DFT results

- gas-phase dissociation La(OEt)3 → La(OEt)2 + OEt: ωB97M-V//ωB97X-D3(BJ) (remark: not checked against measurements; a structure keeps a stray imaginary mode) bond dissociation energy at 0 K 4.63 eV
- clean Cu₂O(111) surface, surface O atom (bonded to H and 3 Cu; 0.1 Å below the adsorbate-free surface's top heavy atom) beside reacted HF (split into F (on Cu) and H (on O)), coverage 0.81 per nm²: r2SCAN on r2SCAN+rVV10 geometries (remark: another termination may be more stable; the surface is metastable, as it has a lower form; includes a rearrangement of the slab; other products may be lower) Bader charge of O (ground state) -1.22 e, Bader charge of O (with the core hole, counting its charge) -0.83 e